DFT results

Formula, Space group, Method, Result
RbLi6TaO6, R-3m, r²SCAN, ab-plane hole mass 1.6 m_0; m_h* along c 4.4 m_0
Fe₄ScAs₁₂, No. 204, r²SCAN, shortest Fe–As distance 2.34 Å; shortest Sc–As distance 3.08 Å
CuPtHfSc, No. 216, r²SCAN, interband ε_2 at 0.5 eV 113; interband ε_2 at 0.75 eV 50; interband ε_2 at 1 eV 35; interband ε_2 at 1.25 eV 16; interband ε_2 at 1.5 eV 11; interband ε_2 at 2 eV 6.4
Zn₃Co₂Zr₃, No. 189, r²SCAN, unscreened Drude plasma energy 3.10 eV; minimum unscreened plasma energy over polarizations 2.84 eV; lowest-energy plasmon 15.25 eV; α_s (opaque sample) 40 %; visible light transmittance of a 10 nm film 19 %; width of the photon-energy range with hyperbolic dispersion 0.00 eV
SnCdCs₂F₆, No. 123, r²SCAN, V_zz at the Cs nucleus 0.32 ×10²¹ V/m²; EFG asymmetry parameter η at the Cs site 0.00; unsigned quadrupole coupling constant (QCC) of Cs 0.026 MHz; highest-frequency Cs NQR line 0.006 MHz; V_zz at the Cd nucleus -6.19 ×10²¹ V/m²; EFG asymmetry parameter η at the Cd site 0.00
Ag₅MgY₂, No. 139, r²SCAN, interband ε_2 at 0.5 eV 56; interband ε_2 at 0.75 eV 56; interband ε_2 at 1 eV 32; interband ε_2 at 1.25 eV 19; interband ε_2 at 1.5 eV 15; interband ε_2 at 2 eV 11
Pt₂YCa, No. 123, r²SCAN, interband ε_2 at 3 eV 5.9; interband ε_2 at 5 eV 6.7
Si3As4, P-43m, r²SCAN, shortest Si–As distance 2.40 Å
CsNH₄O, No. 12, r²SCAN+rVV10, m_e* 0.45 m_0
VNbO₄, No. 15, r²SCAN+U, average Bader charge of Nb 2.87 e; average Bader charge of V 1.99 e; average Bader charge of O -1.21 e
In₂CdPbBr₆, No. 99, r²SCAN+SOC, r2SCAN band gap with spin-orbit coupling 2.22 eV
Sr2Ni2GeN, Immm, r²SCAN, unscreened plasma frequency 3.35 eV; r.m.s. Fermi speed 4.05 ×10⁵ m/s; figure of merit ρ_0λ 21.5 ×10⁻¹⁶ Ω m²; smallest intraband plasma frequency 1.11 eV; Drude plasma energy (maximum over directions) 4.92 eV; ρλ along the most favorable axis 12.0 ×10⁻¹⁶ Ω m²
Ag₅LuRa₂S₆, No. 12, r²SCAN, Ag 4d orbital occupancy per atom 9.8; centre of gravity of the occupied Ag 4d states with respect to the top of the valence band -3.64 eV; Lu 5d orbital occupancy per atom 1.9; Lu 4f orbital occupancy per atom 14; centre of gravity of the occupied Lu 4f states with respect to the top of the valence band -4.85 eV; S 3p orbital occupancy per atom 5.1
MnCrVGe, No. 216, r²SCAN, magnetization 0.47 T; P(E_F) -100 %
FeY₂B₆, No. 55, r²SCAN, ΔH_f -0.6 eV/atom
Ga₂ZnAgSr, No. 119, r²SCAN, "Ga 4p orbital occupancy per atom 2.9; gallium 4p band centre (filled states only, Fermi level at zero) -2.31 eV"